{"compound": "Ru(acac)3 adsorbed on Ru(0001), with a quarter layer of O in hcp hollows (2×2)", "system": "coverage 0.57 per nm², intact", "method": "r²SCAN+rVV10", "remark": "partly dissociated, with a bond stretched by over 18%", "q_ads (Bader, net) [e]": -0.22, "work function change upon adsorption [eV]": -1.45, "absolute value of the Hirshfeld magnetic moment on the adsorbate [Bohr magnetons]": 0.00}
{"compound": "Rh(CH3C(O)CHC(CH2)O)(acac)2 adsorbed on Rh(111) precovered with 15.9 Si per nm²", "system": "1.57 nm² cell, acac: acetylacetonate", "method": "rev-vdW-DF2", "total net Bader charge summed over the adsorbate atoms [e]": -5.32, "adsorption-induced work function change [eV]": -1.15, "highest harmonic wavenumber of the adsorbate [cm-1]": 3101}